Simulation summary

antimony selenobromide (P6_3mc)
functional: QSGW
calculated E_g: 1.9 eV
experiment: SbSeBr (SbSI type, Pnma): band gap 1.84 eV

CaRh3Ge2 (P6/mmm)
functional: HISS
calculated E_g: 0.0 eV

Hf3Sn5C4S2O2 (Pm)
functional: SCAN+rVV10
calculated E_g: 0.0 eV

Mg3Sn2S2Te3 (R3m)
functional: B1WC
calculated E_g: 0.5 eV

Ta5CoRu5Pt (Imm2), +6.75% shear strain between [010] and [001]
functional: HISS
calculated E_g: 0.0 eV

zinc hexafluorozirconate (R-3)
functional: PBEsol+U
calculated E_g: 7.1 eV

Mg3Nb2O8 (C2/m), -1% uniaxial strain along [100]
functional: HSE06
calculated E_g: 5.9 eV

Hf2Zr4RuSn2 (Amm2)
functional: PBEsol
calculated E_g: 0.0 eV

ZrCoAs (P4/nmm)
functional: LDA
calculated E_g: 0.0 eV

carbon diselenide (Pna2_1)
functional: GW (G0W0@HSE06)
calculated E_g: 4.4 eV

NOBrF4 (I4cm), at 1 GPa
functional: AK13
calculated E_g: 1.6 eV

ordered Cs0.5Rb0.5CdSb0.5As0.5 (P4mm)
functional: PBEsol
calculated E_g: 0.0 eV